At the PBE level, the (100) face of orthorhombic MnVO4 in Pmn2_1, no. 31 (slab thickness = 4.3 Å) shows an electron affinity of 6.00 eV.
At the PBE level, the (010) face of monoclinic ordered In0.6Al0.4P0.2As0.8 in Cm, no. 8 (slab thickness = 8.4 Å) shows an electron affinity of 3.91 eV.
According to HSEsol, a 2D form of rhombohedral ScSbSe2Te in R3m, no. 160 (1-layer) (remark: doubtful) has an electron affinity of 4.75 eV.
At the PBE level, the (10-11) surface of CaZn2Sb2 in P-3m1 (3.5 Å film) shows an electron affinity of 3.57 eV.
According to PBEsol, a neutral tellurium-on-selenium antisite (Te_Se) (site 1 of 2) in a sheet of MoSeTe (periodic cell with 36 atoms) (remark: doubtful) has an electron affinity of 4.81 eV.
At the PBEsol level, the (001) face of cubic ZrOS in P2_13, no. 198 (slab thickness = 8.5 Å) shows an electron affinity of 2.90 eV.
According to PBEsol, the (010) face of monoclinic YTaO4 in P2/c, no. 13 (slab thickness = 16.1 Å) has an electron affinity of 3.28 eV.
At the LDA level, a 2D form of monoclinic ordered WSe1.5S0.5 in Cm, no. 8 (2-layer slab) (remark: doubtful) shows an electron affinity of 4.03 eV.